First-principles data

When S_N in β-Si3N4 (N site with Si coordination number 3 and average bond distance 1.73 Å, supercell moment 0 μB for charge +1, 1 μB for charge 0) is calculated with r²SCAN (remark: one charge is never the lowest (negative U); one vibration describes it poorly; such barriers missed their lab check, and real ones can be far lower), the E_b,p (classical, CC diagram, q = 0 before capture) is 0.20 eV.
We ran HISS on Bi_Hf in monoclinic HfO2 in P21/c, No. 14 (total magnetization (μB): 0 for q = +1, 1 for q = 0) (remark: one charge is never the lowest (negative U); the host also self-traps holes; such barriers missed their lab check, and real ones can be far lower) and found that its E_b,p (classical, CC diagram, q = 0 before capture) is 0.60 eV and its Marcus-theory energy barrier to hole capture, initial charge 0 is 0.43 eV.
We ran HSE on Si_i in 4H-SiC (spin magnetic moments of 0 and 1 μB in charge states +4 and +3, respectively, metastable in charge state +3) (remark: one charge is never the lowest (negative U); an unsure charge correction; such barriers missed their lab check, and real ones can be far lower) and found that its E_b,p (classical, CC diagram, q = +3 before capture) is 1.23 eV.
When Te_O in monoclinic ZrO2 in P21/c, No. 14 (O site with Zr coordination number 3 and average bond distance 2.09 Å, supercell moment 0 μB for charge 0, 1 μB for charge -1) is calculated with r²SCAN (remark: from an extrapolated curve; such barriers missed their lab check, and real ones can be far lower), the classical electron capture barrier at charge 0 from the configuration coordinate diagram is 0.10 eV and the non-radiative electron-capture barrier by Marcus theory, starting from charge state 0 is 0.11 eV.
We ran DD-r2SCAN on Zn_Ga in GaN (total magnetization (μB): 1 for q = 0, 0 for q = -1) (remark: from an extrapolated curve; such barriers missed their lab check, and real ones can be far lower) and found that its E_b,p (classical, CC diagram, q = -1 before capture) is 0.03 eV and its Marcus-theory energy barrier to hole capture, initial charge -1 is 0.00 eV.
When F_O in low quartz (SiO2) (spin magnetic moments of 1 and 0 μB in charge states 0 and -1, respectively, metastable in charge state -1) is calculated with HSE (remark: one charge is never the lowest (negative U); such barriers missed their lab check, and real ones can be far lower), the classical electron capture barrier at charge 0 from the configuration coordinate diagram is 0.01 eV and the non-radiative electron-capture barrier by Marcus theory, starting from charge state 0 is 0.01 eV.
We ran HSE on the C_Si–Vac_Si complex in Si (total magnetization (μB): 1 for q = -1, 0 for q = -2) (remark: the spin is unsure; such barriers missed their lab check, and real ones can be far lower) and found that its classical electron capture barrier at charge -1 from the configuration coordinate diagram is 0.05 eV, its non-radiative electron-capture barrier by Marcus theory, starting from charge state -1 is 0.02 eV and its Marcus-theory energy barrier to hole capture, initial charge -2 is 0.47 eV.
We ran r²SCAN on the Sn_In–Vac_O complex in InGaZnO4 in P2/m, No. 10 (ordered-cation model, In site coordinated by 6 O at 2.19 Å on average and O site by 3 In and 1 Zn at 2.12 Å on average, total magnetization 1 μB (q = +2) and 0 μB (q = +1)) (remark: one charge is never the lowest (negative U); the pair isn't bound at some charges; from an extrapolated curve; such barriers missed their lab check, and real ones can be far lower) and found that its E_b,p (classical, CC diagram, q = +1 before capture) is 0.00 eV.
We ran DD-r2SCAN on Ru_Ge in Ge (total magnetization (μB): 0 for q = 0, 1 for q = -1) (remark: one charge would lose its carrier to a band; such barriers missed their lab check, and real ones can be far lower) and found that its classical electron capture barrier at charge 0 from the configuration coordinate diagram is 0.02 eV.
We ran DD-r2SCAN on Vac_Ga in β-Ga2O3 (Ga site with O coordination number 4 and average bond distance 1.84 Å, supercell moment 3 μB for charge +2, 2 μB for charge +1) (remark: the same atoms are lower as another defect; the spin is unsure; from an extrapolated curve; such barriers missed their lab check, and real ones can be far lower) and found that its classical electron capture barrier at charge +2 from the configuration coordinate diagram is 1.19 eV.